First-principles data

Formula, System, Theory, Remark, Result
"4H-SiC(0001), with one H on each top Si atom", "etch step (*C)3Si• + HF(g) → (*C)3SiF + H(g) (the dangling bond taking F from HF), 0.98 nm² cell", transition-state theory on RPBE//r2SCAN+rVV10, r2SCAN+rVV10 missed its lab check on barriers; a lower path may exist; on the hexagonally stacked one of this polytype's two terraces; semilocal DFT tends to lower or remove radicals' barriers, log10 of the reaction rate per free site in s⁻¹ from the gas phase at 1 Torr and 25 °C -12.9; log10 of the reaction rate per free site in s⁻¹ from the gas phase at 1 Torr and 250 °C -5.8; log10 of the reaction rate per free site in s⁻¹ from the gas phase at 1 Torr and 600 °C -2.0
(001) surface of SnF4, "ligand transfer F* + SiCl3(CH3) → Cl* + SiFCl2(CH3), which hands Cl to a top Sn atom (originally bonded to 6 F), in-plane supercell area: 1.65 nm2", transition-state theory on ωB97M-V//r2SCAN+rVV10, r2SCAN+rVV10 missed its lab check on barriers, "log10 of the reaction rate per free site (s⁻¹) from the gas at 1 Torr and 150 °C -6.9; log10 of the reaction rate per free site (s⁻¹) from the gas at 1 Torr and 250 °C -5.6; log10 of the reaction rate per free site (s⁻¹) from the gas at 1 Torr and 350 °C -4.6; common logarithm of the elementary-step rate constant in s⁻¹ at 150 °C, referenced to the adsorbed state 0.7; common logarithm of the elementary-step rate constant in s⁻¹ at 250 °C, referenced to the adsorbed state 2.8; common logarithm of the elementary-step rate constant in s⁻¹ at 350 °C, referenced to the adsorbed state 4.2"
"Si(111), with one F on each top Si atom", "etch step (*Si)3Si• + PF5(g) → (*Si)3SiF + PF4(g) (the dangling bond taking F from PF5), 1.15 nm² cell", transition-state theory on rev-vdW-DF2//r2SCAN+rVV10, r2SCAN+rVV10 missed its lab check on barriers; a structure isn't fully relaxed; semilocal DFT tends to lower or remove radicals' barriers, log10 of the reaction rate per free site (s⁻¹) from the gas at 1 Torr and 25 °C -8.4; log10 of the reaction rate per free site (s⁻¹) from the gas at 1 Torr and 250 °C -4.2; log10 of the reaction rate per free site (s⁻¹) from the gas at 1 Torr and 600 °C -1.7
"hydroxylated HfO2(001) of the monoclinic phase, with 7.6 bridging OH groups per nm²", "reaction O-AlMe(OiPr)* + H2O → O-Al(OH)(OiPr)* + CH4 (co-reactant's ligand exchange; following O-H* + AlMe2(OiPr) → O-AlMe(OiPr)* + CH4; the grafted Al is bonded to two O and one OH of the surface), computational cell spanning 1.06 nm^2", transition-state theory on RPBE//r2SCAN+rVV10, r2SCAN+rVV10 missed its lab check on barriers; the barrier may be largely the molecule's release from another site, log10 of the reaction rate per free site (s⁻¹) from the gas phase at 1 Torr and 200 °C -5.9; log10 of the reaction rate per free site (s⁻¹) from the gas phase at 1 Torr and 300 °C -4.4; log10 of the reaction rate per free site (s⁻¹) from the gas phase at 1 Torr and 400 °C -3.4; decadic logarithm of the unimolecular rate constant (s⁻¹) for reaction of the adsorbed complex at 100 °C -0.4; decadic logarithm of the unimolecular rate constant (s⁻¹) for reaction of the adsorbed complex at 200 °C 2.6; decadic logarithm of the unimolecular rate constant (s⁻¹) for reaction of the adsorbed complex at 300 °C 4.5